DFT results

Q: What does r²SCAN+rVV10 give for the (001) surface of SnY2Zn (space group P21/m) (slab thickness = 7.9 Å)?
A: The γ_surf is 1.48 J m⁻².